{"formula": "W2Se3S", "sg": "#8", "case": "(100) biaxial strain, ε = -3%", "xc": "GW (G0W0 from PBE)", "computed energy gap [eV]": 1.33}
{"formula": "Fe2PtNi", "sg": "R-3m", "xc": "vdW-DF-cx", "net magnetic moment μ [Bohr magnetons per atom]": 1.59}